Within HSE06, a thin film exposing the (10-10) face of GaIrV (film thickness ~12 Å, plane indexed on the ordered lattice, Si replacing the outermost Ga atoms) is found to have a calculated band gap of 0.00 eV.
The (110) surface plane of Nb₃Ti₄ [#139] (9.2 Å thin film) was studied in r²SCAN, where its density of states N(E) averaged over approximately EF ± 0.2 eV equals 1.470 states/eV per atom.
Pd_Ir in CuIr₂Ta [#139] (1 out of 16) was studied in HSE06, where its density of states N(E) averaged over approximately EF ± 0.4 eV equals 0.344 states/eV per atom.
Au₃Yb₅ [#140] was studied in HSE06, where its density of states N(E) averaged over approximately EF ± 0.4 eV equals 0.460 states/eV per atom.
Within r²SCAN, Pt_Pd in PdIr₅ [#164] (with 25% platinum) is found to have a lattice constant a of 2.731 Å, a c-axis lattice parameter of 13.37 Å, an average nearest-neighbor distance at the 12-coordinate dopant site of 2.746 Å and a relative variation of the volume per atom of 0.075 %.
Within HSE06, HfTi3O8 [Immm] is found to have an E_f of -3.27 eV atom⁻¹.
AlGa₂Y₆ [#189] was studied in PBEsol, where its bulk modulus B0 equals 57 GPa.
Sn_Ge in Ti₄GeN₂ [#63] (1 out of 6) was studied in r²SCAN, where its density of states N(E) averaged over approximately EF ± 0.4 eV equals 0.482 states/eV per atom.
The (10-10) surface plane of TiSc₂B₆ [#191] (4.6 Å thin film) was studied in PBEsol+DMFT, where its highest long-lived on-site d-electron moment in the paramagnetic (PM) phase equals 0.096 μ_B, its max. instantaneous d moment equals 1.506 μ_B and its mass enhancement m*/m equals 1.038.
UCs₂I₄Br₂ [#139] was studied in rMS-RPBEl, where its total magnetic moment per atom equals 0.22 Bohr magnetons per atom.
Within r²SCAN, V_Sb[0] (5-fold site) in ZnTi₂Sb₃ [#115] (supercell size: 24 atoms) is found to have an average nearest-neighbor outward relaxation at the defect site of 0.123 Å and a displacement d_max of the most displaced host atom of 0.169 Å.
Al_Zn in Zn₂NiIr₂FeTa₂ [#115] (1 out of 8) was studied in PBEsol, where its lattice constant a equals 3.997 Å, its c-axis lattice parameter equals 6.882 Å, its average nearest-neighbor distance at the 12-coordinate dopant site equals 2.701 Å and its relative variation of the volume per atom equals 0.172 %.